First-principles data

Fe incorporated on the Si sublattice in 4H-SiC (4H polytype, charge 0, spin 2, on the hexagonal site of Si, about Cs symmetry, nucleus: C with 3 Si at 1.87 to 1.90 Å and 1 Fe at 1.98 Å, 1.98 Å from the atom with the most spin, mean of 2 alike) was studied in PBEsol on HSE06 geometries, where its isotropic HFCC for ¹³C equals -3.08 MHz, its dipolar part of the ¹³C hyperfine interaction, (A∥ − A_iso)/2 equals -1.70 MHz and its net unpaired spin inside the atomic Voronoi polyhedron equals 0.031 electrons.
An As-vacancy complex in diamond (C) (charge +1, spin 1, about D3d symmetry, nucleus: C with 3 C at 1.51 to 1.54 Å and 1 As at 2.02 Å, with the most spin, mean of 6 alike) was studied in DD-PBE0 on HSE06 geometries, where its isotropic HFCC for ¹³C equals 27.0 MHz, its dipolar part of the ¹³C hyperfine interaction, (A∥ − A_iso)/2 equals 11.1 MHz and its net unpaired spin inside the atomic Voronoi polyhedron equals 0.189 electrons.